DFT results

KSbTe₂S₆ in R3 was studied in r2SCAN+rVV10, where its potassium electric field gradient (Vzz) equals -0.177 ×10²¹ V/m², its EFG asymmetry parameter η at the K site equals 0.00, its magnitude of the K quadrupole coupling constant equals 0.258 MHz, its frequency of the uppermost K NQR line equals 0.129 MHz, its antimony electric field gradient (Vzz) equals -10.9 ×10²¹ V/m² and its EFG asymmetry parameter η at the Sb site equals 0.00.

Within r2SCAN+rVV10, Fr5AgPoO2 in P4/mmm is found to have a mn* parallel to the (001) plane of 0.43 m₀ and a me* along c of 0.31 m₀.

Within r2SCAN, Hf₂Mn₃Si in C2/m is found to have a n(Hf 5d) per atom summed over filled states of 3.2, a centroid of the occupied Hf 5d PDOS (EF = 0) of -2.04 eV, a n(Mn 3d) per atom summed over filled states of 5.7, a centroid of the occupied Mn 3d PDOS (EF = 0) of -2.43 eV, a n(Si 3p) per atom summed over filled states of 3.1 and a centroid of the occupied Si 3p PDOS (EF = 0) of -3.83 eV.

Cs3KCd2F9 in P-3m1 was studied in r2SCAN, where its potassium electric field gradient (Vzz) equals -1.40 ×10²¹ V/m², its EFG asymmetry parameter η at the K site equals 0.00, its magnitude of the K quadrupole coupling constant equals 2.04 MHz, its frequency of the uppermost K NQR line equals 1.02 MHz, its cadmium electric field gradient (Vzz) equals 1.44 ×10²¹ V/m² and its EFG asymmetry parameter η at the Cd site equals 0.00.